Calculated properties

According to r²SCAN, the neutral Cu vacancy in monoclinic Li₂Cu₄S₃ (C2/m) has a total magnetic moment difference (cell with one vacancy minus perfect cell) of 0.00 μ_B.
At the r²SCAN level, the neutral In vacancy in hexagonal Ti₄InN (P6₃/mmc) shows a total magnetic moment difference (cell with one vacancy minus perfect cell) of 0.00 μ_B.
At the r²SCAN level, the neutral Zn vacancy in tetragonal KZnAs (P4/nmm) shows a total magnetic moment difference (cell with one vacancy minus perfect cell) of 0.00 μ_B.
At the r²SCAN level, the neutral Se vacancy in tetragonal ScAsSe (P4/nmm) shows a total magnetic moment difference (cell with one vacancy minus perfect cell) of 0.00 μ_B.
At the r²SCAN level, the neutral O vacancy in kagome-staircase Ni₃V₂O₈ shows a total magnetic moment difference (cell with one vacancy minus perfect cell) of -2 μ_B.
According to HSE06, the neutral Te vacancy in orthorhombic K₂Cu₂SnTe₄ (Fmm2) has a total magnetic moment difference (cell with one vacancy minus perfect cell) of 0.00 μ_B.
According to r²SCAN+rVV10, the neutral In vacancy in orthorhombic Pt₃In₂Bi (Cmcm) has a total magnetic moment difference (cell with one vacancy minus perfect cell) of 0.00 μ_B.
According to r²SCAN+rVV10, the neutral Te vacancy in rhombohedral ScInTe₃ (R3m) has a total magnetic moment difference (cell with one vacancy minus perfect cell) of 0.00 μ_B.
According to r²SCAN, the neutral O vacancy in tetragonal Ag₂Cu₂O₃ (I4₁/amd) has a total magnetic moment difference (cell with one vacancy minus perfect cell) of 0.00 μ_B.
According to r²SCAN, the neutral N vacancy in cubic Gd₃InN (Pm-3m) has a total magnetic moment difference (cell with one vacancy minus perfect cell) of 3.41 μ_B.
According to r²SCAN+rVV10, the neutral Se vacancy in monoclinic K₂Sn₂Se₅ (C2/c) has a total magnetic moment difference (cell with one vacancy minus perfect cell) of 0.00 μ_B.
At the r²SCAN level, the neutral Si vacancy in cubic Si₃As₄ (P-43m) shows a total magnetic moment difference (cell with one vacancy minus perfect cell) of 0.00 μ_B.
According to r²SCAN, the neutral Y vacancy in orthorhombic Y₄Pt₃Si (Pmm2) has a total magnetic moment difference (cell with one vacancy minus perfect cell) of 0.00 μ_B.
According to r²SCAN, the neutral N vacancy in orthorhombic CaTaO₂N (Pmc2₁) has a total magnetic moment difference (cell with one vacancy minus perfect cell) of 0.00 μ_B.
At the r²SCAN level, the neutral N vacancy in trigonal ZrTiInN (P-3m1) shows a total magnetic moment difference (cell with one vacancy minus perfect cell) of 0.00 μ_B.
At the r²SCAN level, the neutral Cu vacancy in tetragonal CuHgSe₂ (I-42d) shows a total magnetic moment difference (cell with one vacancy minus perfect cell) of 0.00 μ_B.